DFT results

With r2SCAN+U, we obtain for Sr₂FeCrO₆ in P1 a shear modulus of 70.2 GPa, a Young's modulus of 181 GPa, a Poisson ratio of 0.29, a density of 5.46 g/cm³, a hydrostatic bulk modulus of 136 GPa and a universal anisotropy index of 1.1. Calculations on KNaS in Pnma with DFT-r2SCAN yield a shear modulus of 16.9 GPa, a Young's modulus of 42.2 GPa, a Poisson ratio of 0.25, a density of 2.09 g/cm³, a hydrostatic bulk modulus of 27.3 GPa and a universal anisotropy index of 0.29.